Computed values

Q: What does r2SCAN give for Cs2Ba2Ca3H8S2 (I4/mmm)?
A: The crystal density is 3.35 g/cc, the E_hull (compound itself excluded from the hull) is 16 meV atom⁻¹ and the E_coh per atom is 3.11 eV per atom.

Task: estimate the r²SCAN+rVV10 result for BiGeTe3 (Cmc2_1).
Answer: crystal density 6.42 g/cc, E_hull (compound itself excluded from the hull) -28 meV atom⁻¹ and E_coh per atom 2.99 eV per atom

Q: What does r2SCAN give for BaSrCa5Bi2SiO6 (Fmm2)?
A: The crystal density is 4.82 g/cc, the E_hull (compound itself excluded from the hull) is 62 meV atom⁻¹ and the E_coh per atom is 5.11 eV per atom.

Q: What does r2SCAN give for Ruddlesden–Popper Ba3Sn2O7?
A: The crystal density is 6.82 g/cc, the E_hull (compound itself excluded from the hull) is -1 meV atom⁻¹ and the E_coh per atom is 5.26 eV per atom.

Q: What does r2SCAN give for NiVO3 (Cmcm)?
A: The crystal density is 3.88 g/cc, the E_hull (compound itself excluded from the hull) is 76 meV atom⁻¹ and the E_coh per atom is 5.57 eV per atom.

Q: What does LDA give for BaAg2Au3 (P6/mmm)?
A: The crystal density is 12.66 g/cc and the density of states at the Fermi energy is 0.45 per eV per atom.

Task: estimate the r2SCAN result for HfZr2Ge (P4_2/n).
Answer: crystal density 8.65 g/cc, E_hull (compound itself excluded from the hull) 46 meV atom⁻¹, E_coh per atom 5.96 eV per atom and density of states at the Fermi energy 0.91 per eV per atom

Task: estimate the r2SCAN result for WMoO6 (P2_1/c).
Answer: crystal density 5.85 g/cc, E_hull (compound itself excluded from the hull) 3 meV atom⁻¹ and E_coh per atom 6.02 eV per atom

Q: What does r2SCAN give for Cd2SiS4 (Fddd)?
A: The crystal density is 3.99 g/cc, the E_hull (compound itself excluded from the hull) is 78 meV atom⁻¹ and the E_coh per atom is 3.37 eV per atom.

Q: What does r2SCAN give for Cu2O3 (Fdd2)?
A: The crystal density is 5.93 g/cc, the E_hull (compound itself excluded from the hull) is 73 meV atom⁻¹ and the E_coh per atom is 3.81 eV per atom.

Task: estimate the r2SCAN result for Mn4GeSi (P4mm).
Answer: crystal density 6.24 g/cc, E_coh per atom 3.80 eV per atom and density of states at the Fermi energy 0.398 per eV per atom

Task: estimate the r²SCAN+U+rVV10 result for NaNi2AlO6 (C2/m).
Answer: crystal density 3.95 g/cc and E_hull (compound itself excluded from the hull) 23 meV atom⁻¹

Q: What does r2SCAN give for VCoSb (Pmm2)?
A: The crystal density is 7.86 g/cc, the E_hull (compound itself excluded from the hull) is 49 meV atom⁻¹, the E_coh per atom is 4.17 eV per atom and the density of states at the Fermi energy is 0.63 per eV per atom.

Task: estimate the r²SCAN+U result for Ba7ZnFe8As16O44 (Pm).
Answer: crystal density 4.59 g/cc and E_hull (compound itself excluded from the hull) 19 meV atom⁻¹

Task: estimate the r²SCAN+U result for TiP2O7 (Pa-3).
Answer: crystal density 2.73 g/cc and E_hull (compound itself excluded from the hull) 27 meV atom⁻¹
Experiment gives TiP2O7 (cubic, Pa-3) a density of 3.106 g/cm³ (x-ray data).

Q: What does r2SCAN give for SrPd3O4 (Pm-3n)?
A: The crystal density is 7.83 g/cc, the E_hull (compound itself excluded from the hull) is -87 meV atom⁻¹ and the E_coh per atom is 4.49 eV per atom.